Simulation summary

PbGeO2S2 (space group Cmmm) by PBE+D3 -> calculated bandgap energy 0.00 eV